First-principles data

formula & system & functional & remark & defect segregation energy with respect to bulk CoSi (negative = bound) [eV] \\
\hline
diffusion of the Si vacancy along the coincidence interface of B20 CoSi(001) with Ti-terminated TiN(111) & 6:15 coincidence cell, rotation angle 0°, TiN strained by 1.5% and -2.4% & RPBE & the same calculation in r2SCAN missed its lab check; an idealized interface; not relaxed in its magnetic state; the interface was relaxed in a higher electronic state & -0.80 \\
diffusion of the Si vacancy along the coincidence interface of B20 CoSi(001) with Ru(0001) & matched at 5:15 surface cells, rotated by 11.6°, Ru strained by 2.5% and -1.4% & r2SCAN & this method missed its lab check; an idealized interface; the host has moments that may be an artifact; not relaxed in its magnetic state; the interface was relaxed in a higher electronic state & -0.90 \\